Calculated properties

[HSE06 + transition-state theory with a kT/h prefactor] regular O atom near the interface of amorphous Al2O3 on ZnO(11-20), 0.5 Å into the amorphous Al2O3 from interface 1, total charge +1, reaction: O-H → H on another O, sought towards the channel's middle (remark: one path at one site in one model; not checked against measurements): log10 kf (kf in s⁻¹, ZPE-corrected) at 125 °C = 9.5, log10 kf (kf in s⁻¹, ZPE-corrected) at 400 °C = 11.1